{"compound": "AcPd2Pb", "space_group": "Fm-3m", "method": "r2SCAN meta-GGA", "E_form [eV atom⁻¹]": -0.60}
{"compound": "AgSr", "space_group": "Cmcm, orthorhombic", "method": "DFT (PBE)", "E_form [eV atom⁻¹]": -0.32}
{"compound": "SrMgSbAs", "space_group": "Imm2", "method": "r²SCAN+rVV10", "E_form [eV atom⁻¹]": -0.98}
{"compound": "AlNb2Ti", "space_group": "P42/mmc, tetragonal", "method": "r2SCAN meta-GGA", "E_form [eV atom⁻¹]": -0.23}